{"formula": "tetragonal LaMgAsO", "sg": "P4/nmm", "xc": "PBEsol", "formation energy from the elements [eV per atom]": -2.05}
{"formula": "orthorhombic TaVPt₆", "sg": "Cmmm", "xc": "PBEsol", "formation energy from the elements [eV per atom]": -0.60}
{"formula": "monoclinic Ag₂CdSnS₄", "sg": "Pm", "xc": "PBEsol", "formation energy from the elements [eV per atom]": -0.30, "observed": "Ag2CdSnS4 (phase not stated): formation enthalpy -383.3 kJ/mol (298 K)"}
{"formula": "monoclinic TiMoC", "sg": "Cm", "xc": "PET-OMAD-S (machine-learned potential)", "formation energy from the elements [eV per atom]": -0.56}